| crystal | case | functional | remark | mole fraction (at the temperature where the vapor pressure is 1 Torr) |
|---|---|---|---|---|
| gaseous GaC9H19N2 in the saturated vapor over solid Ga2(C7H13N2)2(Me)4 (C7H13N2 has SMILES CC(C)[N-]C1=NCCC1) | molecular crystal, space group P21/c, 2 formula units per primitive cell, hypothetical packing copied from the Al analogue | r2SCAN+rVV10//rev-vdW-DF2 | the same calculation in rev-vdW-DF2 missed its lab check on differences between like compounds; melting and decomposition are ignored | 1 |